DFT results

Conduction electrons in TlBa2O7H7 (#15) was studied in r²SCAN + SOC, where its absolute Seebeck coefficient S(T = 900 K) at doping level N = 1e+18 cm⁻³ equals -557 μV K⁻¹, its absolute Seebeck coefficient S(T = 900 K) at doping level N = 1e+19 cm⁻³ equals -360 μV K⁻¹ and its absolute Seebeck coefficient S(T = 900 K) at doping level N = 1e+20 cm⁻³ equals -175 μV K⁻¹.
Conduction electrons in Sr3SiO5 (#140) was studied in HSE06 + SOC, where its absolute Seebeck coefficient S(T = 900 K) at doping level N = 1e+18 cm⁻³ equals -562 μV K⁻¹, its absolute Seebeck coefficient S(T = 900 K) at doping level N = 1e+19 cm⁻³ equals -368 μV K⁻¹, its absolute Seebeck coefficient S(T = 900 K) at doping level N = 1e+20 cm⁻³ equals -203 μV K⁻¹ and its absolute Seebeck coefficient S(T = 900 K) at doping level N = 1e+21 cm⁻³ equals -111 μV K⁻¹.
Holes in pyrite-type CdO2 was studied in HSE06 + SOC, where its absolute Seebeck coefficient S(T = 900 K) at doping level N = 1e+18 cm⁻³ equals 799 μV K⁻¹, its absolute Seebeck coefficient S(T = 900 K) at doping level N = 1e+19 cm⁻³ equals 601 μV K⁻¹, its absolute Seebeck coefficient S(T = 900 K) at doping level N = 1e+20 cm⁻³ equals 404 μV K⁻¹ and its absolute Seebeck coefficient S(T = 900 K) at doping level N = 1e+21 cm⁻³ equals 221 μV K⁻¹.
Holes in ZnBaOTe (#186) was studied in r²SCAN + SOC, where its absolute Seebeck coefficient S(T = 900 K) at doping level N = 1e+18 cm⁻³ equals 561 μV K⁻¹, its absolute Seebeck coefficient S(T = 900 K) at doping level N = 1e+19 cm⁻³ equals 365 μV K⁻¹, its absolute Seebeck coefficient S(T = 900 K) at doping level N = 1e+20 cm⁻³ equals 186 μV K⁻¹ and its absolute Seebeck coefficient S(T = 900 K) at doping level N = 1e+21 cm⁻³ equals 78 μV K⁻¹.
Within r²SCAN + SOC, holes in CaAu2F8 (I422) is found to have an absolute Seebeck coefficient S(T = 900 K) at doping level N = 1e+18 cm⁻³ of 868 μV K⁻¹, an absolute Seebeck coefficient S(T = 900 K) at doping level N = 1e+19 cm⁻³ of 670 μV K⁻¹, an absolute Seebeck coefficient S(T = 900 K) at doping level N = 1e+20 cm⁻³ of 471 μV K⁻¹ and an absolute Seebeck coefficient S(T = 900 K) at doping level N = 1e+21 cm⁻³ of 272 μV K⁻¹.
Within r²SCAN + SOC, holes in Nb2NiRuSn2 (I-42d) (remark: The undoped crystal's own electrons and holes change the coefficient by 10 μV/K or more up to 10¹⁹ per cm³ at 600 K and up to 10²⁰ at 900 K, and the second set's often at heavier doping and lower temperature too. Those values, of which some even have their sign reversed, hang on the gap, and on giving electrons and holes the same relaxation time. HSE06 gives these bands a gap of 0.58 eV) is found to have an absolute Seebeck coefficient S(T = 900 K) at doping level N = 1e+18 cm⁻³ of -38 μV K⁻¹, an absolute Seebeck coefficient S(T = 900 K) at doping level N = 1e+19 cm⁻³ of 58 μV K⁻¹, an absolute Seebeck coefficient S(T = 900 K) at doping level N = 1e+20 cm⁻³ of 287 μV K⁻¹ and an absolute Seebeck coefficient S(T = 900 K) at doping level N = 1e+21 cm⁻³ of 192 μV K⁻¹.
Within r²SCAN + SOC, holes in Sc2Ag2Sr3O5S2 (#139) is found to have an absolute Seebeck coefficient S(T = 900 K) at doping level N = 1e+18 cm⁻³ of 715 μV K⁻¹, an absolute Seebeck coefficient S(T = 900 K) at doping level N = 1e+19 cm⁻³ of 516 μV K⁻¹, an absolute Seebeck coefficient S(T = 900 K) at doping level N = 1e+20 cm⁻³ of 318 μV K⁻¹ and an absolute Seebeck coefficient S(T = 900 K) at doping level N = 1e+21 cm⁻³ of 124 μV K⁻¹.
Within r²SCAN + SOC, holes in Na2GeTeO6 (#163) (remark: The holes are so heavy that they may hop rather than move in bands, which the calculation assumes) is found to have an absolute Seebeck coefficient S(T = 900 K) at doping level N = 1e+18 cm⁻³ of 952 μV K⁻¹, an absolute Seebeck coefficient S(T = 900 K) at doping level N = 1e+19 cm⁻³ of 754 μV K⁻¹, an absolute Seebeck coefficient S(T = 900 K) at doping level N = 1e+20 cm⁻³ of 555 μV K⁻¹ and an absolute Seebeck coefficient S(T = 900 K) at doping level N = 1e+21 cm⁻³ of 357 μV K⁻¹.
Holes in C12H22CaO14 (#5) was studied in HSE06 + SOC, where its absolute Seebeck coefficient S(T = 900 K) at doping level N = 1e+18 cm⁻³ equals 796 μV K⁻¹, its absolute Seebeck coefficient S(T = 900 K) at doping level N = 1e+19 cm⁻³ equals 598 μV K⁻¹, its absolute Seebeck coefficient S(T = 900 K) at doping level N = 1e+20 cm⁻³ equals 400 μV K⁻¹ and its absolute Seebeck coefficient S(T = 900 K) at doping level N = 1e+21 cm⁻³ equals 208 μV K⁻¹.
Within r²SCAN + SOC, conduction electrons in SnP2Se3S3 (#146) (remark: The undoped crystal's own electrons and holes change the coefficient by 10 μV/K or more up to 10¹⁸ per cm³ at 900 K, and the second set's often at heavier doping and lower temperature too. Those values hang on the gap, and on giving electrons and holes the same relaxation time. r2SCAN usually makes a gap too narrow. HSE06 gives these bands a gap of 1.51 eV) is found to have an absolute Seebeck coefficient S(T = 900 K) at doping level N = 1e+18 cm⁻³ of -531 μV K⁻¹, an absolute Seebeck coefficient S(T = 900 K) at doping level N = 1e+19 cm⁻³ of -459 μV K⁻¹, an absolute Seebeck coefficient S(T = 900 K) at doping level N = 1e+20 cm⁻³ of -277 μV K⁻¹ and an absolute Seebeck coefficient S(T = 900 K) at doping level N = 1e+21 cm⁻³ of -118 μV K⁻¹.
Conduction electrons in Ti2La2SiO9 (#12) was studied in HSE06 + SOC, where its absolute Seebeck coefficient S(T = 900 K) at doping level N = 1e+18 cm⁻³ equals -730 μV K⁻¹, its absolute Seebeck coefficient S(T = 900 K) at doping level N = 1e+19 cm⁻³ equals -531 μV K⁻¹, its absolute Seebeck coefficient S(T = 900 K) at doping level N = 1e+20 cm⁻³ equals -332 μV K⁻¹ and its absolute Seebeck coefficient S(T = 900 K) at doping level N = 1e+21 cm⁻³ equals -122 μV K⁻¹.
Within r²SCAN + SOC, holes in Ca2BiVO6 (calcium bismuth vanadium oxide) (#36) is found to have an absolute Seebeck coefficient S(T = 900 K) at doping level N = 1e+18 cm⁻³ of 776 μV K⁻¹, an absolute Seebeck coefficient S(T = 900 K) at doping level N = 1e+19 cm⁻³ of 577 μV K⁻¹, an absolute Seebeck coefficient S(T = 900 K) at doping level N = 1e+20 cm⁻³ of 378 μV K⁻¹ and an absolute Seebeck coefficient S(T = 900 K) at doping level N = 1e+21 cm⁻³ of 176 μV K⁻¹.